First-principles data

- zinc blende GaN co-doped with 33.3% Mg and 16.7% Ta on the cation sites, zero pressure, one Ga₂₄Mg₁₆Ta₈N₄₈ SQS: r2SCAN+rVV10 volume per cation site 24.63 Å³
- antipolar orthorhombic Pbca ZrO₂ with a magnesium cation fraction of 3.12% and a compensating oxygen-vacancy concentration of 1.56% of O sites, coherent with the (111) plane of the polar phase at -1% biaxial strain, in its own most stable orientation, one SQS supercell (Zr₃₁MgO₆₃): r2SCAN+rVV10 volume per cation site 33.41 Å³, mean in-plane stress (positive if tensile) -2.4 GPa
- polar orthorhombic ZrO₂ (space group Pca2_1) with 12.5% of the cations replaced by In and 12.5% by Ta, zero pressure, one Zr₂₄In₄Ta₄O₆₄ SQS: r2SCAN+rVV10 volume per cation site 33.70 Å³, mean polar displacement of the anions from their fluorite sites 0.283 Å
- Hf₀.₅Zr₀.₅O₂:La (Pca2₁, 6.25% cation-site substitution, 1.56% of O sites vacant for charge balance), coherent with the (001) plane of the polar phase at +3% biaxial strain, in its own most stable orientation, one SQS supercell (Hf₁₅Zr₁₅La₂O₆₃): r2SCAN+rVV10 volume per cation site 35.35 Å³, mean in-plane stress (positive if tensile) 7.7 GPa
- polar Pca2₁ phase of HfO₂ with 3.12 cat.% Sn, stress-free cell, one SQS of composition Hf₃₁SnO₆₄, uniform +P to -P reversal, polar ↔ spacer layers: r2SCAN+rVV10 volume per cation site (at the transition state) 35.13 Å³, theoretical band gap (at the transition state) 5.0 eV
- rock salt ZnO with Li on 8.33% of the cation sites and In on 8.33% of the cation sites, stress-free, one quasi-random Zn40Li4In4O48 cell: r2SCAN+rVV10 volume per cation site 19.59 Å³
- tetragonal (P42/nmc) Hf0.5Zr0.5O2 with Cr on 18.8% of the cation sites and compensating vacancies on 4.69% of the O sites, stress-free, one quasi-random Hf13Zr13Cr6O61 cell: r2SCAN+rVV10 (remark: the tetragonal cell is distorted, and is tetragonal only on average) volume per cation site 32.85 Å³, net spin moment of the cell (from a start with parallel spins) 18 μB
- Mg-Ti co-doped wurtzite Al₀.₆₇Sc₀.₃₃N with 8.33% Mg and 8.33% Ti on the cation sites, zero stress, single Al₂₄Sc₁₆Ti₄Mg₄N₄₈ SQS, lowest-energy unconstrained switching path found, 48 f.u. reversed: r2SCAN+rVV10 volume per cation site (at the transition state) 22.87 Å³, c/a ratio (at the transition state) 1.335, theoretical band gap (at the transition state) 1.4 eV
- tetragonal (P42/nmc) Hf0.5Zr0.5O2 with Y on 3.12% of the cation sites and Ta on 3.12% of the cation sites, stress-free, one quasi-random Hf15Zr15YTaO64 cell: r2SCAN+rVV10 volume per cation site 33.38 Å³
- polar Pca2₁ phase of Hf₀.₅Zr₀.₅O₂ doped with N on 6.25% of anion sites and compensated by vacancies on 3.12% of O sites, zero pressure, one Hf₁₆Zr₁₆O₅₈N₄ SQS: r2SCAN+rVV10 volume per cation site 33.52 Å³, mean polar displacement of the anions from their fluorite sites 0.226 Å
- tetragonal (P42/nmc) phase of Hf₀.₅Zr₀.₅O₂ with cation-site V on 6.25% of cation sites and anion-site N on 3.12% of anion sites, zero pressure, one Hf₁₅Zr₁₅V₂O₆₂N₂ SQS: r2SCAN+rVV10 volume per cation site 33.31 Å³
- Hf₀.₅Zr₀.₅O₂:Pb (Pca2₁, 3.12% cation-site substitution, 1.56% of O sites vacant for charge balance), zero pressure, one Zr₁₆Hf₁₅PbO₆₃ SQS: r2SCAN+rVV10 volume per cation site 33.69 Å³, mean polar displacement of the anions from their fluorite sites 0.285 Å